DFT results

At the r2SCAN meta-GGA level, Sc2PtAuGa4 (space group Amm2) shows an average Bader volume of Sc of 11.6 Å³, an average Bader volume of Pt of 24.5 Å³, an average Bader volume of Au of 24.3 Å³ and an average Bader volume of Ga of 16.3 Å³.